Calculated properties

Within r2SCAN, an O vacancy in amorphous InGaZnO4 (cooled at 270 K/ps) (168-atom sample no. 6, Fermi level at the conduction band minimum, against ½O2) (remark: a learned potential made the glass; not checked against measurements) is found to have a combined formation (lowest) and long-range migration energy, E_f + E_b, in the +2 charge state of 3.21 eV.